First-principles data

crystal & space group & system & theory & remark & result \\
\hline
LiAlO2 & P41212 & (001) surface, 7.8 Å film & PBE0@PBE & - & calculated smallest direct gap 6.221 eV \\
ReSSe & P-3m1 & sheet, 2 layers & optB88-vdW & - & density of states within about 0.2 eV of the Fermi level 0.664 states/eV per atom \\
PtS$_{2}$ & P$\bar{3}$m1, no. 164 & ultrathin sheet, 4 layers & PBE+D3(BJ) & - & mean distance to the nearest neighbour 2.390 Å; height between the outermost atoms 16.61 Å; mean spacing of the layers 4.722 Å \\
NbTaY$_{2}$O$_{8}$ & C2, no. 5 & - & MACE-MPA-0 (machine-learned potential) & - & bulk modulus 141 GPa \\
SnZnAsP & Cc, no. 9 & neutral phosphorus vacancy defect (v$_{\mathrm{P}}$), 32-atom cell, from the pure elements & SevenNet-l3i5 (machine-learned potential) & - & formation energy 1.37 eV \\
ferroelectric NaNO$_{2}$ & - & nitrogen-site carbon (C$_{\mathrm{N}}$), 25% C & r2SCAN & - & calculated gap between filled and empty levels 1.456 eV \\
PdPtSi$_{2}$ (010) & P2$_{1}$/m, no. 11 & 3.6 Å film & PBEsol & - & work function 4.97 eV \\
Ni3S2 & R32 & (0001) surface, 9.3 Å film & r2SCAN & - & density of states within about 0.2 eV of the Fermi level 0.790 states/eV per atom \\
Hg$_{2}$AsI (11$\bar{2}$0) & R3m, no. 160 & 6.8 Å film & PBEsol & - & mean distance to the nearest neighbour 2.585 Å; distance between the film's outermost nuclei 5.069 Å; shortest distance between two atoms 2.497 Å \\
ordered In$_{0.5}$Ga$_{0.5}$Bi (001) & P$\bar{4}$m2, no. 115 & 19.1 Å film & PBE+D3(BJ) & doubtful: it includes the strain energy of another functional's geometry & surface energy 0.47 J/m2 \\
BaZrTe6 & Amm2 & neutral Zr interstitial, 32-atom cell & LDA & - & density of states within about 0.4 eV of the Fermi level 0.383 states/eV per atom \\
Sr$_{3}$Ba$_{3}$P$_{4}$O$_{16}$ & C2/m, no. 12 & oxygen-site chlorine (Cl$_{\mathrm{O}}$) (site 1 of 6), 1 in 16 & PBEsol & - & lattice constant a 13.79 Å; lattice constant b 5.423 Å; lattice constant c 10.95 Å; mean distance from the doped site to its nearest neighbour 2.806 Å; change in volume per atom 13.55 % \\